First-principles data

| crystal | symmetry | theory | mass density [g/cm3] | energy relative to the most stable decomposition products [meV per atom] | cohesive energy [eV per atom] | total density of states (TDOS) at EF [per eV per atom] |
|---|---|---|---|---|---|---|
| CsCu3Sc12Ge3Te12 | P-62m | r2SCAN | 4.92 | 23 | 4.42 | 0.36 |
| GeSb3Te6 | R-3m | r2SCAN+rVV10 | 6.37 | 24 | 2.84 | 0.43 |